Simulation summary

According to DFT (r2SCAN), Os₂WHf₃N (space group Fd-3m, cubic) has a net magnetic moment of 0.00 μB/atom.
At the DFT (r2SCAN) level, a neutral Si vacancy in Ac2Si2S7 (space group P-1) (Si-rich) shows a formation energy of 3.03 eV.
At the DFT (r2SCAN) level, Cd2PdO4 (space group P4122) shows a bulk modulus of 141 GPa.
According to DFT (r2SCAN), ordered In₀.₇₅Ga₀.₂₅N (space group P6₃mc, hexagonal) has a net magnetic moment of 0.00 μB/atom.